DFT results

Within r²SCAN+rVV10, InGaS3 (space group Cmc21) is found to have a net magnetic moment of 0.00 μB per atom.